Neutral H in an interstitial position in ordered Ga$_{0.5}$Al$_{0.5}$As (Cm) (supercell size: 32 atoms, reference: pure elements) was studied in PBEsol, where its defect formation enthalpy ΔH$_{f}$ equals 1.56 eV.